When Al₂Sc₅ (R3̄m) is calculated with r²SCAN, the mean atoms-in-molecules (AIM) charge on Sc is 0.89 e and the mean atoms-in-molecules (AIM) charge on Al is -2.23 e. When Sr5MgZn4 (P4/mmm) is calculated with r²SCAN, the mean atoms-in-molecules (AIM) charge on Sr is 1.21 e, the mean atoms-in-molecules (AIM) charge on Mg is -0.91 e and the mean atoms-in-molecules (AIM) charge on Zn is -1.28 e. When ordered Cr₂In₀.₅Ga₀.₅N (P6̄m2) is calculated with r²SCAN, the mean atoms-in-molecules (AIM) charge on Cr is 1.04 e, the mean atoms-in-molecules (AIM) charge on In is -0.39 e, the mean atoms-in-molecules (AIM) charge on Ga is -0.54 e and the mean atoms-in-molecules (AIM) charge on N is -1.61 e. When RuNbB₃ (Cmcm) is calculated with r²SCAN, the mean atoms-in-molecules (AIM) charge on Nb is 1.49 e, the mean atoms-in-molecules (AIM) charge on Ru is 0.06 e and the mean atoms-in-molecules (AIM) charge on B is -0.51 e. When Ir₃Mn (I4/mmm) is calculated with r²SCAN, the mean atoms-in-molecules (AIM) charge on Mn is 0.99 e and the mean atoms-in-molecules (AIM) charge on Ir is -0.33 e. When Tl4MgU3Te8 (R-3m) is calculated with r²SCAN+rVV10, the mean atoms-in-molecules (AIM) charge on Tl is 0.48 e, the mean atoms-in-molecules (AIM) charge on Mg is 1.64 e, the mean atoms-in-molecules (AIM) charge on U is 1.70 e and the mean atoms-in-molecules (AIM) charge on Te is -1.08 e. We ran r²SCAN+rVV10 on C₁₂H₁₇NO₃S (P1̄) and found that its mean atoms-in-molecules (AIM) charge on C is 0.14 e, its mean atoms-in-molecules (AIM) charge on H is 0.06 e, its mean atoms-in-molecules (AIM) charge on O is -1.33 e, its mean atoms-in-molecules (AIM) charge on N is -1.28 e and its mean atoms-in-molecules (AIM) charge on S is 2.62 e. We ran r²SCAN+rVV10 on Sn₂TlCl₆ (C2/m) and found that its mean atoms-in-molecules (AIM) charge on Tl is 0.78 e, its mean atoms-in-molecules (AIM) charge on Sn is 1.48 e and its mean atoms-in-molecules (AIM) charge on Cl is -0.62 e. When SnPdV₆ (Pm3̄) is calculated with r²SCAN, the mean atoms-in-molecules (AIM) charge on V is 0.51 e, the mean atoms-in-molecules (AIM) charge on Pd is -1.73 e and the mean atoms-in-molecules (AIM) charge on Sn is -1.30 e. When AlTa(PO4)2(SO4) (Cc) is calculated with r²SCAN, the mean atoms-in-molecules (AIM) charge on Al is 2.64 e, the mean atoms-in-molecules (AIM) charge on Ta is 3.15 e, the mean atoms-in-molecules (AIM) charge on P is 3.93 e, the mean atoms-in-molecules (AIM) charge on S is 4.19 e and the mean atoms-in-molecules (AIM) charge on O is -1.49 e. When FeCaKBr₅ (C2/c) is calculated with r²SCAN+U+rVV10, the mean atoms-in-molecules (AIM) charge on K is 0.87 e, the mean atoms-in-molecules (AIM) charge on Ca is 1.57 e, the mean atoms-in-molecules (AIM) charge on Fe is 1.22 e and the mean atoms-in-molecules (AIM) charge on Br is -0.73 e. We ran r²SCAN+rVV10 on C₁₅H₁₆F₃NO₄ (P1̄) and found that its mean atoms-in-molecules (AIM) charge on C is 0.46 e, its mean atoms-in-molecules (AIM) charge on H is 0.08 e, its mean atoms-in-molecules (AIM) charge on O is -1.19 e, its mean atoms-in-molecules (AIM) charge on N is -1.36 e and its mean atoms-in-molecules (AIM) charge on F is -0.68 e. We ran r²SCAN on GaMn₂MoN (P4/mmm) and found that its mean atoms-in-molecules (AIM) charge on Mo is 0.59 e, its mean atoms-in-molecules (AIM) charge on Mn is 0.71 e, its mean atoms-in-molecules (AIM) charge on Ga is -0.36 e and its mean atoms-in-molecules (AIM) charge on N is -1.64 e. We ran r²SCAN+rVV10 on MgTe (P4/nmm) and found that its mean atoms-in-molecules (AIM) charge on Mg is 1.61 e and its mean atoms-in-molecules (AIM) charge on Te is -1.61 e. When cubic perovskite MnSrO₃ is calculated with r²SCAN+U, the mean atoms-in-molecules (AIM) charge on Sr is 1.62 e, the mean atoms-in-molecules (AIM) charge on Mn is 2.03 e and the mean atoms-in-molecules (AIM) charge on O is -1.22 e. When Y3BiRu4O14 (R-3m) is calculated with r²SCAN, the mean atoms-in-molecules (AIM) charge on Y is 2.27 e, the mean atoms-in-molecules (AIM) charge on Bi is 2.01 e, the mean atoms-in-molecules (AIM) charge on Ru is 1.89 e and the mean atoms-in-molecules (AIM) charge on O is -1.17 e. When La2MgAu3Ge4 (P-4m2) is calculated with r²SCAN, the mean atoms-in-molecules (AIM) charge on La is 1.61 e, the mean atoms-in-molecules (AIM) charge on Mg is 1.56 e, the mean atoms-in-molecules (AIM) charge on Au is -1.06 e and the mean atoms-in-molecules (AIM) charge on Ge is -0.40 e. When IrMg₂CuO₆ (P2₁/c) is calculated with r²SCAN+U, the mean atoms-in-molecules (AIM) charge on Cu is 1.22 e, the mean atoms-in-molecules (AIM) charge on Mg is 1.77 e, the mean atoms-in-molecules (AIM) charge on Ir is 2.25 e and the mean atoms-in-molecules (AIM) charge on O is -1.17 e. When C₁₄H₁₃NO (Pc) is calculated with r²SCAN+rVV10, the mean atoms-in-molecules (AIM) charge on C is 0.03 e, the mean atoms-in-molecules (AIM) charge on H is 0.16 e, the mean atoms-in-molecules (AIM) charge on O is -1.23 e and the mean atoms-in-molecules (AIM) charge on N is -1.23 e. We ran r²SCAN on Ga₃Pd₁₂Mg (P4/mmm) and found that its mean atoms-in-molecules (AIM) charge on Mg is 1.62 e, its mean atoms-in-molecules (AIM) charge on Pd is -0.31 e and its mean atoms-in-molecules (AIM) charge on Ga is 0.70 e. We ran r²SCAN on LaGe3 (P63/mmc) and found that its mean atoms-in-molecules (AIM) charge on La is 1.49 e and its mean atoms-in-molecules (AIM) charge on Ge is -0.50 e. When AlI₃O₉ (P6₃) is calculated with r²SCAN, the mean atoms-in-molecules (AIM) charge on Al is 2.61 e, the mean atoms-in-molecules (AIM) charge on I is 2.74 e and the mean atoms-in-molecules (AIM) charge on O is -1.20 e. When BiLa₃Na₄S₈ (R3̄m) is calculated with r²SCAN+rVV10, the mean atoms-in-molecules (AIM) charge on Na is 0.86 e, the mean atoms-in-molecules (AIM) charge on La is 1.90 e, the mean atoms-in-molecules (AIM) charge on Bi is 1.38 e and the mean atoms-in-molecules (AIM) charge on S is -1.32 e. When Ag₂ScY₃ (P4/mmm) is calculated with r²SCAN, the mean atoms-in-molecules (AIM) charge on Y is 1.23 e and the mean atoms-in-molecules (AIM) charge on Ag is -1.69 e. When Rh₉WV₂ (P4/mmm) is calculated with r²SCAN, the mean atoms-in-molecules (AIM) charge on V is 1.29 e, the mean atoms-in-molecules (AIM) charge on W is 1.14 e and the mean atoms-in-molecules (AIM) charge on Rh is -0.41 e. When SrCe3S6 (P21/m) is calculated with r²SCAN+rVV10, the mean atoms-in-molecules (AIM) charge on Sr is 1.57 e, the mean atoms-in-molecules (AIM) charge on Ce is 1.94 e and the mean atoms-in-molecules (AIM) charge on S is -1.23 e. When AuAg₂Zr (I4̄m2) is calculated with r²SCAN, the mean atoms-in-molecules (AIM) charge on Zr is 1.73 e, the mean atoms-in-molecules (AIM) charge on Ag is -0.34 e and the mean atoms-in-molecules (AIM) charge on Au is -1.06 e. We ran r²SCAN on IrRuYB₂ (I4̄m2) and found that its mean atoms-in-molecules (AIM) charge on Y is 1.83 e, its mean atoms-in-molecules (AIM) charge on Ru is -0.43 e, its mean atoms-in-molecules (AIM) charge on Ir is -0.97 e and its mean atoms-in-molecules (AIM) charge on B is -0.22 e. We ran r²SCAN+U on USrKBr₆ (P3̄1c) and found that its mean atoms-in-molecules (AIM) charge on K is 0.87 e, its mean atoms-in-molecules (AIM) charge on Sr is 1.60 e, its mean atoms-in-molecules (AIM) charge on U is 2.03 e and its mean atoms-in-molecules (AIM) charge on Br is -0.75 e. When PdBa₆P (C2/m) is calculated with r²SCAN+rVV10, the mean atoms-in-molecules (AIM) charge on Ba is 0.62 e, the mean atoms-in-molecules (AIM) charge on Pd is -1.78 e and the mean atoms-in-molecules (AIM) charge on P is -1.95 e. We ran r²SCAN on Nb₂Ac₅O₁₂ (C2/m) and found that its mean atoms-in-molecules (AIM) charge on Ac is 2.28 e, its mean atoms-in-molecules (AIM) charge on Nb is 2.62 e and its mean atoms-in-molecules (AIM) charge on O is -1.39 e. When ordered Ba₂Sb₀.₅P₀.₅ (C2/c) is calculated with r²SCAN+rVV10, the mean atoms-in-molecules (AIM) charge on Ba is 0.97 e, the mean atoms-in-molecules (AIM) charge on Sb is -1.97 e and the mean atoms-in-molecules (AIM) charge on P is -1.88 e.